rev-vdW-DF2 gives AlB5N3P3 (space group P-6m2) an electron effective mass m* of 0.33 mₑ.
DFT-PBEsol predicts that TiTaNbN3 (space group Imm2) has a maximum first-shell bond length around titanium of 2.164 angstrom.
DFT-PBE gives Mg2CdZnTe4 (space group R3m) an electron effective mass m* of 0.12 mₑ.
optB86b-vdW predicts that HfVSe4 (space group C2/m) has a net magnetization of 0.2 μ_B/atom.
PET-OMat-S (machine-learned potential) predicts that YBiSc8Ga2N12 (space group C2/m) has an E_f of -1.3 eV per atom.
HSE03 predicts that Ga2MnGeTe5 (space group P3m1) has a largest local spin magnetic moment μ_spin of 4.209 μB.
DFT-PBEsol predicts that CsRbSnBr3I3 (space group C2) has an electron effective mass m* of 0.36 mₑ.
DFT (r2SCAN) predicts that rock-salt HfC (space group Fm-3m) has an E_f of -1.2 eV per atom. In experiments on it, the formation enthalpy is -209.6 kJ/mol.
MACE-MPA-0 (machine-learned potential) gives FeO (space group Fm-3m) (started as I4/mmm) an energy difference ΔE vs. the rock salt (B1) structure of 0.00 meV/atom.
DFT-PBE gives YSc4N5 (space group R-3m) an elastic modulus C44 of 139.2 GPa, a Poisson's ratio (Voigt–Reuss–Hill average) of 0.197, a longitudinal sound speed in the polycrystalline material of 9.028 km s⁻¹, a S-wave velocity of the polycrystalline material of 5.547 km s⁻¹ and a Debye temperature (elastic) of 793.4 K.
MS2 gives HfTi5N6 (space group P2/m) (-3.6% isotropic strain within the (001) plane) an average volume per atom of 9 Å³/atom.
PET-OMat-S (machine-learned potential) gives Ag3NiAl4 (space group R3) a bulk modulus B_0 of 102 GPa.
DFT (r2SCAN) predicts that YLuRu6C4 (space group P6/mmm) (+2.25% isotropic strain within the (0001) plane) has a DOS within ~0.4 eV of E_F of 0.422 states/eV per atom, an energy relative to the unstrained structure of 19.99 meV/atom and an average in-plane stress (tensile positive) of 11.13 GPa.
PBE+D3(BJ) predicts that FePSe3 (space group R-3) (at p = 6 GPa) (remark: doubtful) has a DOS within ~0.2 eV of E_F of 0.463 states/eV per atom.
PET-OMat-S (machine-learned potential) gives CdTi2SiO6 (space group P-3m1) a G_VRH of 38.29 GPa, a modulus of elasticity (Hill average) of 105.6 GPa, an elastic modulus C11 of 198.6 GPa, an elastic modulus C12 of 146.0 GPa, an elastic modulus C13 of 112.5 GPa and an elastic modulus C33 of 184.6 GPa.
DFT (r2SCAN) predicts that CdMnO2 (space group R-3m) (-1.2% isotropic strain within the (0001) plane) has a largest local spin magnetic moment μ_spin of 4.501 μB.